First-principles data

r²SCAN+rVV10 predicts that B3 beryllium telluride has a density of 5.06 g/cm³ and a cohesive energy per atom of 3.66 eV per atom. Experiment gives it a density of 5.09 g/cm³ (zincblende, calculated density) and a cohesive energy of 661 kJ/mol (heats of formation).
HSE06 predicts that CuAlOTe (P4/nmm) has a density of 6.34 g/cm³ and a signed distance to the hull of all other phases (positive above) of 489 meV per atom.
r2SCAN gives CaAuGe (Pnma) a density of 8.16 g/cm³, a signed distance to the hull of all other phases (positive above) of 35 meV per atom, a cohesive energy per atom of 3.88 eV per atom and a DOS(E_F) of 0.43 per eV per atom.
r2SCAN predicts that Sc3Mo2Si3 (P63/mcm) has a density of 5.07 g/cm³, a signed distance to the hull of all other phases (positive above) of 21 meV per atom, a cohesive energy per atom of 5.37 eV per atom and a DOS(E_F) of 0.46 per eV per atom.
r2SCAN gives PdPt15Se16 (Fmmm) a density of 10.29 g/cm³, a signed distance to the hull of all other phases (positive above) of 18 meV per atom and a cohesive energy per atom of 4.43 eV per atom.
r2SCAN gives Sc4SiN3 (P63/mmc) a density of 3.93 g/cm³, a signed distance to the hull of all other phases (positive above) of 70 meV per atom, a cohesive energy per atom of 6.18 eV per atom and a DOS(E_F) of 0.14 per eV per atom.
PBEsol predicts that YSc3O6 (Ia-3) has a density of 4.27 g/cm³ and a signed distance to the hull of all other phases (positive above) of 31 meV per atom.
r2SCAN gives SrRh6B4 (P6/mmm) a density of 8.04 g/cm³, a signed distance to the hull of all other phases (positive above) of 57 meV per atom, a cohesive energy per atom of 5.85 eV per atom and a DOS(E_F) of 0.28 per eV per atom.
r2SCAN gives Sm(CO3)(OH) (P212121) a density of 5.12 g/cm³ and a signed distance to the hull of all other phases (positive above) of -17 meV per atom.
r2SCAN predicts that Pt3P2S8 (P-3m1) has a density of 4.57 g/cm³, a signed distance to the hull of all other phases (positive above) of 24 meV per atom and a cohesive energy per atom of 4.04 eV per atom.
r2SCAN gives ZrAu (P4/mmm) a density of 12.17 g/cm³, a signed distance to the hull of all other phases (positive above) of 76 meV per atom, a cohesive energy per atom of 5.08 eV per atom and a DOS(E_F) of 0.85 per eV per atom.
r2SCAN gives Zr3Ni3N (Fd-3m) a density of 7.77 g/cm³, a signed distance to the hull of all other phases (positive above) of 53 meV per atom, a cohesive energy per atom of 5.94 eV per atom and a DOS(E_F) of 0.51 per eV per atom.
r2SCAN predicts that TbZn3P3 (P63/mmc) has a density of 5.49 g/cm³ and a signed distance to the hull of all other phases (positive above) of -20 meV per atom.
r²SCAN+rVV10 predicts that K2Sc3Te6 (C2/m) has a density of 4.37 g/cm³, a signed distance to the hull of all other phases (positive above) of 32 meV per atom, a cohesive energy per atom of 4.04 eV per atom and a DOS(E_F) of 0.18 per eV per atom.
r²SCAN+rVV10 predicts that Sc2Zr (C2/m) has a density of 4.17 g/cm³, a signed distance to the hull of all other phases (positive above) of 8 meV per atom, a cohesive energy per atom of 4.80 eV per atom and a DOS(E_F) of 0.81 per eV per atom.
PBEsol predicts that Zr2VAl3 (R-3m) has a density of 5.02 g/cm³, a signed distance to the hull of all other phases (positive above) of 27 meV per atom and a DOS(E_F) of 0.41 per eV per atom.
r2SCAN gives Nd7Ni5In6Ge3 (P-6) a density of 7.90 g/cm³, a signed distance to the hull of all other phases (positive above) of -13 meV per atom and a DOS(E_F) of 0.55 per eV per atom.
r²SCAN+rVV10 predicts that ScTi2Sn (Cmcm) has a density of 5.30 g/cm³, a signed distance to the hull of all other phases (positive above) of -2 meV per atom, a cohesive energy per atom of 4.84 eV per atom and a DOS(E_F) of 0.64 per eV per atom.
r2SCAN predicts that Fe4CoSiB2 (I4/mcm) has a density of 7.12 g/cm³, a signed distance to the hull of all other phases (positive above) of 83 meV per atom, a cohesive energy per atom of 5.27 eV per atom and a DOS(E_F) of 0.72 per eV per atom.
r²SCANh predicts that Al16Ti7NbO40 (Fmm2) has a density of 3.84 g/cm³ and a signed distance to the hull of all other phases (positive above) of 39 meV per atom.
r²SCAN+rVV10 gives Hg2Tl7 (C2/m) a density of 12.04 g/cm³, a signed distance to the hull of all other phases (positive above) of 11 meV per atom, a cohesive energy per atom of 2.00 eV per atom and a DOS(E_F) of 0.47 per eV per atom.
r2SCAN predicts that Li8Ta7MoO24 (Cm) has a density of 7.32 g/cm³, a signed distance to the hull of all other phases (positive above) of 124 meV per atom and a cohesive energy per atom of 6.29 eV per atom.
r2SCAN predicts that cubic gallium phosphide has a density of 4.12 g/cm³, a signed distance to the hull of all other phases (positive above) of -455 meV per atom and a cohesive energy per atom of 3.64 eV per atom. When GaP (F-43m) is measured, the density is 4.1 g/cm³ (zinc blende, direct measurement) and the cohesive energy is 3.56 eV per atom (bulk 3D crystal).
r2SCAN gives SrAg2SiS4 (I222) a density of 4.34 g/cm³, a signed distance to the hull of all other phases (positive above) of -15 meV per atom and a cohesive energy per atom of 4.02 eV per atom. In experiments on SrAg2SiS4 (tetragonal, I-42m), the density is 4.379 g/cm³ (X-ray density).
r²SCAN+rVV10 gives ordered ZnGeSb0.5P1.5 (C2) a density of 4.72 g/cm³, a signed distance to the hull of all other phases (positive above) of 43 meV per atom and a cohesive energy per atom of 3.29 eV per atom.
r2SCAN gives MnPt7 (Fm-3m) a density of 19.44 g/cm³, a signed distance to the hull of all other phases (positive above) of 0 meV per atom, a cohesive energy per atom of 5.65 eV per atom and a DOS(E_F) of 1.15 per eV per atom.
r²SCAN+D4 gives ZnGe15Si16S48 (P1) a density of 2.79 g/cm³ and a signed distance to the hull of all other phases (positive above) of 33 meV per atom.
r²SCAN+rVV10 gives Cs6K3AlSb4 (P63/mmc) a density of 3.99 g/cm³, a signed distance to the hull of all other phases (positive above) of -18 meV per atom and a cohesive energy per atom of 2.23 eV per atom.
r2SCAN gives Fe3Co2Ga3 (R3m) a density of 8.48 g/cm³, a signed distance to the hull of all other phases (positive above) of 120 meV per atom, a cohesive energy per atom of 4.06 eV per atom and a DOS(E_F) of 0.52 per eV per atom.
r2SCAN gives Ag4Cd3Al (P4/mmm) a density of 9.15 g/cm³, a signed distance to the hull of all other phases (positive above) of 12 meV per atom, a cohesive energy per atom of 2.34 eV per atom and a DOS(E_F) of 0.24 per eV per atom.
r²SCAN+rVV10 gives Ba6As3O2 (I4/mmm) a density of 5.10 g/cm³, a signed distance to the hull of all other phases (positive above) of 59 meV per atom, a cohesive energy per atom of 4.42 eV per atom and a DOS(E_F) of 0.60 per eV per atom.
r²SCANh predicts that ordered Mg0.4375Hg0.5Zn0.0625O (C2/m) has a density of 8.21 g/cm³ and a signed distance to the hull of all other phases (positive above) of 15 meV per atom.